r2SCAN+rVV10 with HSE06 band edges predicts that In-site Sn in chalcopyrite InAgTe2 has an emission width at 300 K (hole capture at charge 0) of 0.24 eV.
r2SCAN with HSE06 band edges predicts that Mg-site Yb in Mg2SeS in R-3m has an emission width at 300 K (electron capture at charge +1) of 0.35 eV.
r2SCAN with HSE06 band edges gives O vacancy in Ba2YTaO6 in I4/m (site 4e at 0 0 0.26) (remark: further charges may be stable) an emission width at 300 K (hole capture at charge +1) of 0.60 eV.
DFT-HSE06 predicts that Y-site Cu in Al5Y3O12 garnet has an emission width at 300 K (hole capture at charge -2) of 0.74 eV.
DFT-HSE06 predicts that S-site P in 1T-HfS2 in P-3m1 has an emission width at 300 K (electron capture at charge 0) of 0.39 eV.
r2SCAN with HSE06 band edges predicts that O-site Cl in Bi2CaO4 in C2/m (Wyck. 4i, x/a = 0.37, y/b = 0, z/c = 0.04) (remark: further charges may be stable) has an emission width at 300 K (hole capture at charge 0) of 0.66 eV.
r2SCAN+rVV10 with HSE06 band edges predicts that As-site C in Sr4SbAsO in I4mm has an emission width at 300 K (hole capture at charge -1) of 0.36 eV.
r2SCAN+rVV10 with HSE06 band edges predicts that interstitial Bi in LaBi3Se6 in P21/m (remark: further charges may be stable) has an emission width at 300 K (hole capture at charge +2) of 0.32 eV.
r2SCAN with HSE06 band edges gives a Zn antisite on the S site in 4H-ZnS in P6_3mc (2a position with (x, y, z) = (0, 0, 0.19)) (remark: further charges may be stable) an emission width at 300 K (hole capture at charge +1) of 0.43 eV.
r2SCAN with HSE06 band edges gives Sc-site Cr in AlScO3 perovskite an emission width at 300 K (hole capture at charge -1) of 0.72 eV.
DFT-HSE06 gives Sn-site Si in rutile SnO2 an emission width at 300 K (electron capture at charge +1) of 0.71 eV.
r2SCAN with HSE06 band edges gives an As vacancy in Al2GaAs3 in Cc (4a position with (x, y, z) = (0.37, 0.42, 0.12)) (remark: further charges may be stable) an emission width at 300 K (hole capture at charge -1) of 0.38 eV.
r2SCAN+rVV10 with HSE06 band edges predicts that Cd vacancy in Mg2CdSeS2 in Cmc21 has an emission width at 300 K (electron capture at charge -1) of 0.36 eV.
r2SCAN with HSE06 band edges predicts that O-site N in Ti3Sr2O8 in C2/m (Wyck. 4i, x/a = 0.09, y/b = 0, z/c = 0.4) has an emission width at 300 K (electron capture at charge 0) of 0.74 eV.
r2SCAN with HSE06 band edges gives Ga on Li's site in ferroelectric LiNbO3 in R3c (remark: further charges may be stable) an emission width at 300 K (hole capture at charge +1) of 0.57 eV.
r2SCAN+rVV10 with HSE06 band edges predicts that Sm-site Zr in SmNa3Br6 in R-3 has an emission width at 300 K (hole capture at charge 0) of 0.45 eV.